At the r2SCAN meta-GGA level, WC [P-6m2, no. 187] (WC-type phase, hydrostatically compressed to 8 GPa, then stretched along [2-1-10], other stresses kept at their preload values, stress and strain measured from the preloaded state) shows a strain enthalpy at 15% tensile strain of 340.4 meV atom⁻¹, a strain enthalpy at 17.5% tensile strain of 437.0 meV atom⁻¹, a strain enthalpy at 20% tensile strain of 538.2 meV atom⁻¹, a strain enthalpy at 22.5% tensile strain of 641.2 meV atom⁻¹, a strain enthalpy at 25% tensile strain of 743.3 meV atom⁻¹ and a strain enthalpy at 27.5% tensile strain of 841.9 meV atom⁻¹.